| compound | space group | expt. | theory | remark | incompressibility [GPa] |
|---|---|---|---|---|---|
| HfZr5N6 | P-6m2 | - | MACE-MPA-0 (machine-learned potential) | - | 235 |
| W2MoSi6 | C222 | - | MACE-MPA-0 (machine-learned potential) | - | 303 |
| GeSi2C2Sn | I-4m2 | - | MACE-MPA-0 (machine-learned potential) | doubtful: it relaxed to a cell whose proportions differ from the given one's by over 8% | 115 |
| Ca3CdC4O12 | P-1 | - | MACE-MPA-0 (machine-learned potential) | - | 75 |
| Al4SbAs3 | P-43m | - | DFT-LDA | - | 69 |
| Sn3PbSeS3 | P4/mmm | - | vdW-DF2 | - | 43 |
| Al6As3SbP2 | Cm | - | MACE-MPA-0+D3(BJ) (machine-learned potential) | - | 88 |
| BaSrLiReO6 | F-43m | - | DFT-LDA | - | 117 |
| gamma′-AlNi3 | - | bulk modulus = 179 GPa (from single-crystal elastic moduli) | MACE-MPA-0 (machine-learned potential) | - | 160 |
| Ag3NbTe2S2 | Cmm2 | - | DFT (PBEsol) | - | 28 |
| Cd4ZnTe5 | Imm2 | - | DFT (PBE) | - | 36 |
| Cd2Mg3ZnO6 | P1 | - | MACE-MPA-0 (machine-learned potential) | - | 95 |
| ZrSiC2 | P63mc | - | DFT (PBE) | - | 157 |
| CdAl4 | R-3m | - | SevenNet-0 (machine-learned potential) | - | 62 |
| Ta2Nb2CN3 | Cmm2 | - | PET-OMAD-S (machine-learned potential) | - | 298 |
| Cs2BiSbO4 | C2 | - | DFT-LDA | doubtful: it relaxed to a cell whose proportions differ from the given one's by over 8% | 31 |